Simulation summary

Q: What does PBEsol give for CuInP2S6-type monolayer CuInP2S6 (at +2% biaxial strain, in a form with the mobile ion in the middle plane, moved towards the phosphorus, on the polar form's lattice) (remark: not checked against measurements)?
A: The relative energy with respect to the polar structure is 264.03 meV per 10-atom cell.